DFT results

BaPd3Te2 [P321] | r²SCAN | minimum ħω_p over polarizations 2.54 eV
Li2Zr5Se8 [C2/m] | r²SCAN | minimum ħω_p over polarizations 2.73 eV | solar absorptance of a flat surface 54 % | −ε1/ε2 at 633 nm 0.00 | reflectivity at 633 nm 21 % | T_vis (daylight, 10 nm thick film) 68 % | absolute reflectance anisotropy between polarizations at 633 nm 7 points
BaDyS2 [Fd-3m], wavelength: 555, thickness: 200 | PBEsol | minimum ħω_p over polarizations 4.27 eV | ratio of the second-largest to the largest principal plasma energy 1 | transparency bandwidth above the lowest plasmon energy 1.18 eV | reflectivity at 555 nm 3 % | −ε1/ε2 at 555 nm 0.00 | lightness index L* 28
YB2C2 [P4/mbm] | r2SCAN+rVV10 | minimum ħω_p over polarizations 5.22 eV | solar absorptance of a flat surface 48 % | −ε1/ε2 at 633 nm 0.03 | reflectivity at 633 nm 44 % | T_vis (daylight, 10 nm thick film) 65 % | absolute reflectance anisotropy between polarizations at 633 nm 24 points
ordered HgTaSe0.5S1.5 [Pc], wavelength: 1016, thickness: 10 | r2SCAN+rVV10 | minimum ħω_p over polarizations 0.76 eV | ratio of the second-largest to the largest principal plasma energy 0.52 | transparency bandwidth above the lowest plasmon energy 0.00 eV | reflectivity at 1016 nm 46 % | −ε1/ε2 at 1016 nm 0.25 | lightness index L* 57
CaSn [Cmmm], wavelength: 555, thickness: 10 | PBEsol | minimum ħω_p over polarizations 2.91 eV | ratio of the second-largest to the largest principal plasma energy 0.80 | reflectivity at 555 nm 50 % | −ε1/ε2 at 555 nm 0.10 | lightness index L* 77 | redness (a*) 3
HfTaB4 [P6/mmm], wavelength: 633, thickness: 10 | r²SCAN | minimum ħω_p over polarizations 7.09 eV | energy of the lowest plasmon mode 23.02 eV | reflectivity at 633 nm 61 % | −ε1/ε2 at 633 nm 0.46 | lightness index L* 80 | redness (a*) 0.00
WOBr2 [C2/m] | r²SCAN | minimum ħω_p over polarizations 0.50 eV | solar absorptance of a flat surface 61 % | −ε1/ε2 at 633 nm 0.00 | reflectivity at 633 nm 39 % | T_vis (daylight, 10 nm thick film) 94 %
CaRh6P4 [P-6m2], wavelength: 633, thickness: 10 | r²SCAN | minimum ħω_p over polarizations 2.85 eV
Ti4O5 [I4/m] | r2SCAN+rVV10 | minimum ħω_p over polarizations 3.07 eV | solar absorptance of a flat surface 25 % | −ε1/ε2 at 633 nm 1.49 | reflectivity at 633 nm 78 % | absolute reflectance anisotropy between polarizations at 633 nm 4 points | T_vis (daylight, 10 nm thick film) 44 %
LuRh7 [Fm-3m], wavelength: 633, thickness: 10 | PBEsol | minimum ħω_p over polarizations 6.72 eV | reflectivity at 633 nm 80 % | −ε1/ε2 at 633 nm 1.16 | lightness index L* 90 | redness (a*) 1 | b* (yellowness/blueness) 4
LiCuSb [P63mc] | r²SCAN | minimum ħω_p over polarizations 5.40 eV | solar absorptance of a flat surface 38 % | −ε1/ε2 at 555 nm 1.72 | reflectivity at 555 nm 60 % | T_vis (daylight, 10 nm thick film) 73 % | absolute reflectance anisotropy between polarizations at 555 nm 28 points
NaCaBe2As4 [P4mm] | r2SCAN+rVV10 | minimum ħω_p over polarizations 0.18 eV | solar absorptance of a flat surface 44 % | −ε1/ε2 at 633 nm 1.12 | reflectivity at 633 nm 62 % | T_vis (daylight, 10 nm thick film) 76 % | absolute reflectance anisotropy between polarizations at 633 nm 54 points
WOCl2 [C2/m], wavelength: 760, thickness: 10 | r2SCAN+rVV10 | minimum ħω_p over polarizations 0.46 eV | transparency bandwidth above the lowest plasmon energy 1.04 eV | reflectivity at 760 nm 51 % | −ε1/ε2 at 760 nm 0.24 | lightness index L* 67 | redness (a*) -7
SrSn2Bi [P4/mmm], wavelength: 633, thickness: 10 | PBE | minimum ħω_p over polarizations 6.03 eV | reflectivity at 633 nm 81 % | −ε1/ε2 at 633 nm 1.51 | lightness index L* 91 | redness (a*) 0.00 | b* (yellowness/blueness) 5
Ba2Rh3Pd [R-3m], wavelength: 633, thickness: 10 | PBEsol | minimum ħω_p over polarizations 2.90 eV | reflectivity at 633 nm 57 % | −ε1/ε2 at 633 nm 0.14 | lightness index L* 77 | redness (a*) 5 | b* (yellowness/blueness) 6
LiMoO3 [Pnma], wavelength: 633, thickness: 10 | PBEsol | minimum ħω_p over polarizations 4.64 eV | ratio of the second-largest to the largest principal plasma energy 0.93 | transparency bandwidth above the lowest plasmon energy 1.18 eV | reflectivity at 633 nm 20 % | −ε1/ε2 at 633 nm 0.03 | lightness index L* 30
ThSbTe [P4/nmm], wavelength: 633, thickness: 10 | PBE | minimum ħω_p over polarizations 1.15 eV | reflectivity at 633 nm 38 % | −ε1/ε2 at 633 nm 0.00 | lightness index L* 71 | redness (a*) -3 | b* (yellowness/blueness) -4
WI2F6 [Fmm2] | r²SCAN | minimum ħω_p over polarizations 0.04 eV | solar absorptance of a flat surface 71 % | −ε1/ε2 at 633 nm 0.00 | reflectivity at 633 nm 14 % | absolute reflectance anisotropy between polarizations at 633 nm 24 points
Sr2Zn3 [Cmcm], wavelength: 555, thickness: 10 | PBEsol | minimum ħω_p over polarizations 3.43 eV | ratio of the second-largest to the largest principal plasma energy 0.88 | reflectivity at 555 nm 69 % | −ε1/ε2 at 555 nm 1.44 | lightness index L* 87 | redness (a*) -2
PdHg2 [Fm-3m], wavelength: 633, thickness: 10 | PBEsol | minimum ħω_p over polarizations 6.87 eV | reflectivity at 633 nm 73 % | −ε1/ε2 at 633 nm 1.36 | lightness index L* 84 | redness (a*) 3 | b* (yellowness/blueness) 9
CaIn4Sn3 [P4/mmm], wavelength: 532, thickness: 10 | PBE | minimum ħω_p over polarizations 6.25 eV | reflectivity at 532 nm 83 % | −ε1/ε2 at 532 nm 1.81 | lightness index L* 93 | redness (a*) 0.00 | b* (yellowness/blueness) 1
LuHf2Ru3Si3 [Amm2], wavelength: 633, thickness: 10 | r2SCAN+rVV10 | minimum ħω_p over polarizations 1.43 eV | ratio of the second-largest to the largest principal plasma energy 0.28 | reflectivity at 633 nm 49 % | −ε1/ε2 at 633 nm 0.00 | lightness index L* 76 | redness (a*) -1
PtZnGa [F-43m], wavelength: 532, thickness: 10 | PBE | minimum ħω_p over polarizations 7.84 eV | reflectivity at 532 nm 72 % | −ε1/ε2 at 532 nm 1.46 | lightness index L* 89 | redness (a*) -2 | b* (yellowness/blueness) 22
ZrSiTe [P4/nmm], wavelength: 633, thickness: 10 | PBEsol | minimum ħω_p over polarizations 1.23 eV | ratio of the second-largest to the largest principal plasma energy 1 | reflectivity at 633 nm 45 % | −ε1/ε2 at 633 nm 0.00 | lightness index L* 74 | redness (a*) -1
Li2In3 [P4/mmm], wavelength: 532, thickness: 10 | PBEsol | minimum ħω_p over polarizations 5.63 eV | ratio of the second-largest to the largest principal plasma energy 1 | reflectivity at 532 nm 85 % | −ε1/ε2 at 532 nm 2.21 | lightness index L* 94 | redness (a*) 0.00
LiSc2O3 [C2/m] | r²SCAN | minimum ħω_p over polarizations 3.69 eV | solar absorptance of a flat surface 50 % | −ε1/ε2 at 633 nm 1.03 | reflectivity at 633 nm 50 % | T_vis (daylight, 10 nm thick film) 87 % | absolute reflectance anisotropy between polarizations at 633 nm 24 points
Ta3N4 [Pm-3m] | r²SCAN | minimum ħω_p over polarizations 7.78 eV | solar absorptance of a flat surface 31 % | visible light transmittance of a 20 nm thick film 54 %
GaSi2N2 [P-3m1], wavelength: 633, thickness: 10 | PBEsol | minimum ħω_p over polarizations 0.44 eV | transparency bandwidth above the lowest plasmon energy 1.13 eV | reflectivity at 633 nm 67 % | −ε1/ε2 at 633 nm 1.14 | lightness index L* 82 | redness (a*) -7
Na2Ca2Ta3O10 [I4/mmm] | r2SCAN+rVV10 | minimum ħω_p over polarizations 0.03 eV | solar absorptance of a flat surface 72 % | −ε1/ε2 at 633 nm 0.00 | reflectivity at 633 nm 5 % | T_vis (daylight, 10 nm thick film) 96 % | absolute reflectance anisotropy between polarizations at 633 nm 12 points
BaMgTl3 [I-4m2], wavelength: 250, thickness: 10 | PBEsol | minimum ħω_p over polarizations 3.31 eV | ratio of the second-largest to the largest principal plasma energy 1 | reflectivity at 250 nm 62 % | −ε1/ε2 at 250 nm 1.18 | lightness index L* 82 | redness (a*) 0.00
LiNbSi2 [I4/mmm], wavelength: 633, thickness: 10 | r²SCAN | minimum ħω_p over polarizations 3.67 eV | reflectivity at 633 nm 50 % | −ε1/ε2 at 633 nm 0.00 | lightness index L* 76 | redness (a*) -2 | b* (yellowness/blueness) 4